Computed values

Calculations on W substituting for Sc at the Σ5 (310)[001] symmetric tilt grain boundary in L12 Al3Sc (one solute atom per 1.06 nm²) with RPBE (remark: not checked against measurements) yield an impurity segregation energy at the most favourable site with respect to a substitutional lattice site in bulk Al3Sc (negative = exothermic) of -0.71 eV.